{"formula": "Ta", "sg": "Im-3m", "case": "in biaxial tension in (111), equal strains in the plane, free along its normal", "xc": "GGA-PBEsol", "mean in-plane Cauchy stress at a biaxial strain of 0.8% [GPa]": 2.38, "mean in-plane Cauchy stress at a biaxial strain of 2% [GPa]": 5.31, "mean in-plane Cauchy stress at a biaxial strain of 4% [GPa]": 9.02, "mean in-plane Cauchy stress at a biaxial strain of 6% [GPa]": 13.3}
{"formula": "W", "sg": "#229", "case": "stretched equally in all directions within (100), thickness unconstrained", "xc": "r²SCAN", "mean in-plane Cauchy stress at a biaxial strain of 9.5% [GPa]": 35.4, "mean in-plane Cauchy stress at a biaxial strain of 10% [GPa]": 32.5}
{"formula": "SiO2", "sg": "P3121", "case": "α-quartz structure, in biaxial tension in (0001), equal strains in the plane, free along its normal", "xc": "GGA-PBEsol", "mean in-plane Cauchy stress at a biaxial strain of 32% [GPa]": 44.0}
{"formula": "aluminum oxide Al2O3", "sg": "#167", "case": "corundum structure, equibiaxial tensile strain in the (10-10) plane, out-of-plane stress relaxed", "xc": "GGA-PBEsol", "remark": "past the first instability in r2SCAN", "mean in-plane Cauchy stress at a biaxial strain of 10% [GPa]": 33.2, "mean in-plane Cauchy stress at a biaxial strain of 10.3% [GPa]": 33.4, "mean in-plane Cauchy stress at a biaxial strain of 10.5% [GPa]": 33.4, "mean in-plane Cauchy stress at a biaxial strain of 10.8% [GPa]": 32.6, "mean in-plane Cauchy stress at a biaxial strain of 11% [GPa]": 30.2, "mean in-plane Cauchy stress at a biaxial strain of 11.2% [GPa]": 27.0}
{"formula": "gallium oxide Ga2O3", "sg": "#12", "case": "isostructural with β-Ga2O3, cell edges b < c < a, β = 104°, stretched by the same strain in all directions within (010), free to relax perpendicular to that plane", "xc": "RPBE", "remark": "the structure may change to another form before the highest stress; past the first instability in r2SCAN", "mean in-plane Cauchy stress at a biaxial strain of 14.8% [GPa]": 14.2, "mean in-plane Cauchy stress at a biaxial strain of 15% [GPa]": 12.8}
{"formula": "Ge", "sg": "#227", "case": "stretched equally in all directions within (110), thickness unconstrained", "xc": "RPBE", "mean in-plane Cauchy stress at a biaxial strain of 12% [GPa]": 8.77, "mean in-plane Cauchy stress at a biaxial strain of 14% [GPa]": 9.08, "mean in-plane Cauchy stress at a biaxial strain of 16% [GPa]": 9.12, "mean in-plane Cauchy stress at a biaxial strain of 17% [GPa]": 8.98}
{"formula": "Si3N4", "sg": "#176", "case": "β-Si3N4 prototype, balanced biaxial tensile strain in (10-10), Poisson relaxation allowed along the normal", "xc": "RPBE", "mean in-plane Cauchy stress at a biaxial strain of 0.8% [GPa]": 3.58, "mean in-plane Cauchy stress at a biaxial strain of 2% [GPa]": 8.63, "mean in-plane Cauchy stress at a biaxial strain of 4% [GPa]": 16.2, "mean in-plane Cauchy stress at a biaxial strain of 6% [GPa]": 22.9, "mean in-plane Cauchy stress at a biaxial strain of 8% [GPa]": 28.5, "mean in-plane Cauchy stress at a biaxial strain of 10% [GPa]": 33.2}
{"formula": "tungsten silicide WSi2", "sg": "#139", "case": "C11b crystal, stretched equibiaxially in the (001) plane, thickness unconstrained", "xc": "r²SCAN", "mean in-plane Cauchy stress at a biaxial strain of 0.8% [GPa]": 4.16, "mean in-plane Cauchy stress at a biaxial strain of 2% [GPa]": 9.91, "mean in-plane Cauchy stress at a biaxial strain of 4% [GPa]": 18.1, "mean in-plane Cauchy stress at a biaxial strain of 6% [GPa]": 24.8, "mean in-plane Cauchy stress at a biaxial strain of 8% [GPa]": 29.9, "mean in-plane Cauchy stress at a biaxial strain of 10% [GPa]": 33.8}
{"formula": "Rh", "sg": "#225", "case": "stretched equally in all directions within (110), thickness unconstrained", "xc": "r²SCAN", "remark": "run without spin, though a magnetic state lies lower at the highest stress; past the first instability in r2SCAN", "mean in-plane Cauchy stress at a biaxial strain of 10% [GPa]": 34.4, "mean in-plane Cauchy stress at a biaxial strain of 12% [GPa]": 36.4, "mean in-plane Cauchy stress at a biaxial strain of 14% [GPa]": 37.2, "mean in-plane Cauchy stress at a biaxial strain of 16% [GPa]": 36.7, "mean in-plane Cauchy stress at a biaxial strain of 18% [GPa]": 35.2}
{"formula": "Mo", "sg": "Im-3m", "case": "in biaxial tension in (111), equal strains in the plane, free along its normal", "xc": "GGA-PBEsol", "mean in-plane Cauchy stress at a biaxial strain of 0.8% [GPa]": 3.34, "mean in-plane Cauchy stress at a biaxial strain of 2% [GPa]": 8.13, "mean in-plane Cauchy stress at a biaxial strain of 4% [GPa]": 15.5}
{"formula": "Al", "sg": "#225", "case": "stretched equally in all directions within (110), thickness unconstrained", "xc": "r²SCAN", "mean in-plane Cauchy stress at a biaxial strain of 0.8% [GPa]": 1.28, "mean in-plane Cauchy stress at a biaxial strain of 2% [GPa]": 3.01, "mean in-plane Cauchy stress at a biaxial strain of 4% [GPa]": 5.57, "mean in-plane Cauchy stress at a biaxial strain of 6% [GPa]": 7.69, "mean in-plane Cauchy stress at a biaxial strain of 8% [GPa]": 9.38, "mean in-plane Cauchy stress at a biaxial strain of 10% [GPa]": 10.7}
{"formula": "Ir", "sg": "Fm-3m", "case": "in biaxial tension in (110), equal strains in the plane, free along its normal", "xc": "GGA-PBEsol", "mean in-plane Cauchy stress at a biaxial strain of 0.8% [GPa]": 6.39, "mean in-plane Cauchy stress at a biaxial strain of 2% [GPa]": 15.1, "mean in-plane Cauchy stress at a biaxial strain of 4% [GPa]": 27.3, "mean in-plane Cauchy stress at a biaxial strain of 6% [GPa]": 36.8}